Simulation summary

Calculations on the etch step (*N)2SnF2 + HF(g) → (*N)SnF3···*NH (HF adding across the Sn-N back bond; once the site has reacted with 1 HF; Sn in place of the reacting Si atom; the site also has a dative bond to *NH2) on β-Si3N4(0001) with 6.0 NH2 and 6.0 NH per nm² (1.50 nm² cell) with RPBE//r2SCAN+rVV10 (remark: r2SCAN+rVV10 missed its lab check on barriers) yield an activation barrier relative to the adsorbed reactants of 0.55 eV, a ΔE‡ measured from the separated reactants of 0.10 eV and a reverse barrier of 0.29 eV. Calculations on the ligand transfer O* + GeF4 → O-GeF3* + F*, which hands F to a top Si atom (originally bonded to 4 O) on a-SiO₂, 1.4 free OH per square nanometre (cell area 1.45 nm²) with RPBE//r2SCAN+rVV10 (remark: not checked against measurements; a higher saddle may lie on the way; one patch of a glass that a learned potential made; the saddle covers only a later part of the step; the saddle covers only part of the step; the site is in a strained three-membered ring; the surface is metastable, as it has a lower form) yield a reverse barrier of 2.09 eV.